{"formula": "spinel manganese ferrite", "case": "geometry: r2SCAN+U", "xc": "CAM-B3LYP", "calculated smallest direct band-gap energy Eg,dir [eV]": 4.43}
{"formula": "ilmenite-type magnesium titanate", "case": "r²SCAN-relaxed geometry", "xc": "r2SCAN0", "calculated smallest direct band-gap energy Eg,dir [eV]": 6.41, "measured": "band gap 3.7 eV (298 K)"}
{"formula": "rock-salt lithium hydride", "xc": "r2SCANh", "calculated smallest direct band-gap energy Eg,dir [eV]": 4.21}
{"formula": "α-CoI2", "sg": "P-3m1", "case": "on the r2SCAN+U+rVV10 structure", "xc": "B3LYP", "remark": "it relaxed far from the starting structure", "calculated smallest direct band-gap energy Eg,dir [eV]": 2.67}